Calculated properties

crystal	case	functional	remark	core-level Ga 2p3/2 binding energy (from the vacuum level of the adsorbate-free surface, calibrated to one measured line) [eV]
α-cristobalite SiO2(101) with 4.9 single silanols per nm²	Ga atom (in C2H4Ga; bonded to 2 C, and to 2 O of the surface) of the adsorbed product of the step O-GaEt2* → O-Ga(CH2CH2)* + C2H6 (earlier: GaEt3 binds at O-H and loses Et as C2H6), coverage 0.61 per nm²	PBEsol ΔSCF on r²SCAN+rVV10 geometries	its lab check passed, but had no case like this; its calibration, in a metal, may not carry over; the product may have lower forms	1123.01
bare (010) face of beta-Ga2O3	surface Ga atom (bonded to H and 3 O; 0.2 Å below the adsorbate-free surface's top heavy atom) beside reacted SiHMe3 (split into C3H9Si (on O) and H (on Ga)), θ = 0.73 nm⁻²	r²SCAN ΔSCF on r²SCAN+rVV10 geometries	its lab check passed, but had no case like this; the surface is metastable, as it has a lower form; its calibration, in a metal, may not carry over; other products may be lower	1122.69
bare (10-10) face of GaN	surface Ga atom (bonded to 3 N, and to O of the adsorbate; level with the adsorbate-free surface's top heavy atom; Ga-N 1.85 to 1.98 Å, Ga-adsorbate O 1.89 Å) beside reacted hexafluoroacetylacetone (enol) (split into C5HF6O2 (on Ga and N) and H (on N)), θ = 1.01 nm⁻²	PBEsol ΔSCF on r²SCAN+rVV10 geometries	its lab check passed, but had no case like this; its calibration, in a metal, may not carry over; other products may be lower	1121.52
bare (110) face of GaAs	surface Ga atom (bonded to 2 As, and to F and N of the adsorbate; 0.2 Å below the adsorbate-free surface's top heavy atom) beside reacted NF3 (split into FN (on As and Ga) and 2 × F (on Ga)), θ = 0.74 nm⁻²	r²SCAN ΔSCF on r²SCAN+rVV10 geometries	its lab check passed, but had no case like this; its calibration, in a metal, may not carry over; other products may be lower	1121.75